Simulation summary

amorphous SiO2 with 4.1 F per nm², C atom (bonded to N and 3 C; one of 2 alike) of intact adsorbed Mo(NtBu)2(NMe2)2, coverage 0.69 per nm²
functional: r2SCAN ΔSCF on r2SCAN+rVV10 geometries
remark: not checked against measurements; one small patch, and a learned potential made the glass; the surface is metastable, as it has a lower form
core-level C 1s binding-energy shift (relative to C bonded to N and 3 C in gaseous Mo(NtBu)2(NMe2)2): 0.78 eV
initial-state part of the C 1s shift (relative to C bonded to N and 3 C in gaseous Mo(NtBu)2(NMe2)2): 1.29 eV
final-state (screening) part of the C 1s shift (relative to C bonded to N and 3 C in gaseous Mo(NtBu)2(NMe2)2): -0.51 eV

Al-terminated Al<sub>3</sub>Ti(110) slab with one Ir atom substituted for Al in its uppermost atomic plane
functional: BEEF-vdW on rescaled rev-vdW-DF2 geometries
remark: the same calculation in rev-vdW-DF2 missed its lab check on pure metals
reaction energy ΔE for host + Ir(s) → Ir-substituted host + Al(s): -0.21 eV
segregation energy E<sub>seg</sub> with respect to the same type of site at a depth of 5.4 Å (negative if this site is favoured): 0.20 eV

Cu substituting for Ni at the coincidence interface of Pnma NiSi(010) with Ta-terminated WC-type TaN(0001), one solute atom per 1.42 nm², matched at 5:19 surface cells, rotated by 7.4°, TaN strained by 3.5% and -3%
functional: r²SCAN
remark: not checked against measurements; an idealized interface, with no sites tried inside the TaN; the host has moments that may be an artifact; the conductor would break within itself first
E<sub>seg</sub>,FS (substitutional site in bulk NiSi, solute on the NiSi fracture surface, negative if favourable): -0.94 eV

an O vacancy near the interface of HfO2 on Si(001), 2.7 Å into the amorphous HfO2 from interface 1, the upper (001) face of Si against HfO2
functional: HSE
remark: one site in one model; shallow levels aren't counted; a nearby site is lower; a lower state of another sort isn't counted; a lower structure may be missing
stable defect charge state q from VBM to CBM of Si: 2 e

ordered Hf<sub>0.5</sub>Zr<sub>0.5</sub>O<sub>2</sub> [P2<sub>1</sub>], Ce at the Zr position, an ordered alloy
functional: DD-RSH-CAM
remark: the carriers may be the host's own; a charge may not be stable; a further charge may be stable; not checked against measurements
minimum stable charge state: -2 e

bare Ni(111) surface, ordered monolayer of the alcohol C4H10O (R-OH → RO* + ½ H2, R = butyl), 4.81 molecules per nm², 1 per cell
functional: rev-vdW-DF2
no. of gauche bonds in tails: 0 per cell
average number of bonds between adsorbate and surface, N<sub>b</sub>: 3 per molecule
average O–Ni bond length (molecule–surface): 1.95 Å

hawleyite (CdS), interstitial Fe
functional: DD-RSH-CAM
remark: this charge state isn't settled
shortest Fe–S separation, defect charge +3: 2.32 Å
shortest Fe–S separation, defect charge +2: 2.43 Å

GaAs (gallium arsenide), Mn at the Ga position, charge -1, spin 5/2, about Td symmetry, nucleus: As with 4 Ga at 2.44 to 2.45 Å, 6.2 Å from the atom with the most spin, mean of 12 alike
functional: DD-PBE0 on HSE06 geometries
remark: the isotropic part lacks core polarization
Fermi contact hyperfine constant of ⁷⁵As: 4.79 MHz
axial hyperfine interaction parameter b for ⁷⁵As (where A∥ = a + 2b): 0.55 MHz

clean Mo(110) surface, surface Mo atom (bonded to H and 10 Mo, and to Al of the adsorbate; level with the adsorbate-free surface's top heavy atom; one of 3 alike) beside intact adsorbed AlH3(NMe3), coverage 0.89 per nm²
functional: RPBE ΔSCF on r2SCAN+rVV10 geometries
remark: its lab check passed, but had no case like this; at best metastable, as a reacted form is lower
Mo 3d5/2 core-level binding energy relative to E<sub>F</sub> (calibrated against one experimental peak): 227.63 eV
ΔE<sub>B</sub>(Mo 3d5/2) relative to the substrate line: -0.27 eV

InAs [F-43m], in shear on (111) along [1-10], other stresses relaxed
functional: GGA-PBEsol
remark: not checked against measurements
engineering shear strain γ<sub>m</sub> corresponding to the stress maximum: 28 %

V_O–N complex near the interface of SiO<sub>2</sub> with Si(001), model 2, 0.8 Å into the Si from interface 1
functional: HISS
remark: one site in one model; includes a wider rearrangement of the stack; its depth differs with its charge; the same calculation in HSE06 missed its lab check
(+1/0) charge transition level above the Si VBM: 0.71 eV

bare Ir(111) surface, ordered monolayer of the alcohol C18H38O (R-OH → RO* + ½ H2, R = octadecyl), 5.24 molecules per nm², 1 per cell
functional: optB88-vdW on rev-vdW-DF2 geometries
remark: not checked against measurements; a thicker slab probably binds a little more strongly
SAM formation energy per molecule vs the unfunctionalized surface and gas-phase precursor (negative if exothermic): -2.00 eV

the reaction CH2CHCH2* → CH2CHCH* + H* on Al/Cu-terminated θ-CuAl2(101)
functional: harmonic transition-state theory on r2SCAN+rVV10//rev-vdW-DF2
remark: the same calculation in rev-vdW-DF2 missed its lab check on barriers; the surface itself rearranges
log10 of the forward rate coefficient in s⁻¹ at 200 °C: 2.1
log10 of the forward rate coefficient in s⁻¹ at 300 °C: 4.0
log10 of the forward rate coefficient in s⁻¹ at 400 °C: 5.3

In-doped MgZnO<sub>2</sub> (Pmc2₁), 6.25% In_Zn, 1.3×10²¹ cm⁻³, ordered alloy, periodic array of neutral dopants, at the undoped r2SCAN lattice, no spin-orbit coupling
functional: TASK on r2SCAN geometries
remark: the same calculation in HSE06 missed its lab check
calculated ΔE<sub>g</sub> on doping (host-like band edges): -0.297 eV

monoclinic HfO<sub>2</sub> [P2<sub>1</sub>/c], Lu at the Hf position neighboring F at the O position, on the O site with 3 Hf neighbours at a mean 2.08 Å, net spin 0 μB at charge 0 and 1 μB at charge -1
functional: DD-r2SCAN
remark: depends on the cell's size; such values missed their lab check
E(q = 0, R<sub>eq</sub> of q = -1) − E(q = 0, R<sub>eq</sub> of q = 0): 1.14 eV
S (q = 0, from the q = -1 geometry): 29
effective phonon energy ħΩ in charge state 0, along the 0/-1 configuration coordinate: 34 meV
effective phonon energy ħΩ in charge state -1, along the 0/-1 configuration coordinate: 31 meV

amorphous phase of In-Ga-Zn-O with 5:1:6 cation stoichiometry, O atom (neighbours Zn at 1.98 Å (which has 4 O), Zn at 1.98 Å (4 O), Zn at 2.07 Å (4 O), In at 2.17 Å (5 O); 2.45 Å from the defect) at an O vacancy holding one H (charge +1; as H on metal; the missing O was bonded to 2 In and 2 Zn; nearest metals In at 1.8 Å, In at 2.1 Å, Zn at 2.4 Å, Zn at 2.7 Å and Zn at 2.9 Å)
functional: r2SCAN ΔSCF
remark: not checked against measurements; a learned potential made the glass; includes a lasting rearrangement of the glass; without the cell's charged background, about 0.2 eV higher per unit of positive charge
O 1s core-level shift (CLS) from the mean O binding energy in the pristine film: 0.76 eV